| formula | space group | case | functional | remark | result |
|---|---|---|---|---|---|
| perovskite compound SrZrO₃ | - | +3% biaxial strain in the (001) film plane, Pnma symmetry, axes of the pseudocubic cell with a ≤ b | GGA-PBEsol | the same calculation in PBEsol on the r2SCAN+rVV10 structure missed its lab check | electronic contribution to the permittivity along a 4.70; b-axis optical permittivity 4.70; ε_∞ along c 4.64 |
| antipolar Pbca ZrO₂ (100) slab in vacuum (6 cation layers) | - | lattice allowed to relax in the film plane, areas evaluated as cut, nothing adsorbed, axes of the 10.1 × 5.3 × 5.1 Å cell | r2SCAN+rVV10 | not checked against measurements | γ_surf (mean of both faces) 2.10 J/m²; E_rel (reference: bulk monoclinic P21/c) 606.1 meV per cation; E_rel of the parent crystal (reference: bulk monoclinic P21/c) 21.0 meV per cation; size of the vacuum-level shift from one face to the other 0.00 eV |
| gas-phase reaction Hf(CH3O)(MeCp)2(CH3) + cyclo[NHSiH2NHSiH2] → Hf(NHSiH2NHSiH2CH3)(CH3O)(MeCp)2 | - | second reactant: a molecular model of a silazane ring of two Si; surface modeled: silicon nitride | PW6B95-D3(BJ)//ωB97X-D3(BJ) | not checked against measurements; a structure keeps a stray imaginary mode | Δ‡H at 298 K (singlet PES, referenced to separated reactants) 48.1 kJ mol⁻¹ |
| body-centered tetragonal In | - | single-crystalline, (101) top surface, in-plane current with I ⟂ [010], specularity parameter p = 0 at all surfaces | r2SCAN + a Boltzmann size-effect model | - | 295 K resistivity of a 5 nm-thick film 17.9 μΩ·cm; 295 K resistivity of a 10 nm-thick film 13.8 μΩ·cm; 295 K resistivity of a 20 nm-thick film 11.8 μΩ·cm |
| a Ge dangling bond (backed by three Ge) near the interface of Al2O3 on Ge(001) | - | 0.6 Å into the Ge from interface 2, the lower (001) face of Ge against Al2O3, total charge +1, reaction: Ge-H + H on an anion → bare Ge + H2 | HISS | one path at one site in one model; a doubtful saddle; no saddle lies above both ends; not checked against measurements | energy of the activated complex (ref. neutral DB alone, H₂(g) and one hole at the Ge VB edge) 0.20 eV |
| freestanding (1̄01)-oriented monoclinic HfO₂ (P21/c) thin film with a thickness of 8 cation layers | - | with 3 adsorbed HCl per face in a 35 Å² surface unit cell | LDA on r2SCAN+rVV10 geometries | not checked against measurements | γ_surf (mean of both faces, relative to the crystal and free HCl at 0 K) -0.35 J/m²; E_form from bulk monoclinic P21/c and free molecular HCl at 0 K -94.5 meV per cation; mean HCl uptake energy per molecule, relative to the adsorbate-free film (negative if downhill) -1.488 eV |
| CaAuBi | P63mc | r2SCAN structure | PBEsol + Boltzmann transport with a constant relaxation time | the same calculation in r2SCAN missed its lab check on Hall coefficients for a constant mean free path; without dispersion, so weakly bound layers or chains may lie too far apart; the mean Hall coefficient's sign depends on the scattering that is assumed; so anisotropic that a polycrystal's value can lie far from the mean | ordinary low-field Hall coefficient R_H for B ∥ a at 295 K (negative for electrons) -0.352 ×10⁻¹⁰ m³/C; low-field ordinary Hall coefficient R_H at 295 K for B ∥ c -79.8 ×10⁻¹⁰ m³/C; direction-averaged ordinary low-field Hall coefficient R_H at 295 K (negative for electrons) -26.8 ×10⁻¹⁰ m³/C |
| amorphous SiO2 with 4.1 OH per nm² | - | Mo(CO)6 adsorbed on a full inhibitor layer of trimethoxy(phenyl)silane (bound by SiPh(OMe)3 + H* → SiC8H11O2* + CH4O; 2.1 per nm²), 1.45 nm² cell, gas at 10 Pa | transition-state theory on optB88-vdW//r2SCAN+rVV10 | not checked against measurements; one patch of a glass that a learned potential made; the slab has a lower form; with estimated vibrations | log10(equilibrium coverage) of the molecularly adsorbed species at 250 °C, as a fraction of sites and with reactions neglected -5.5 |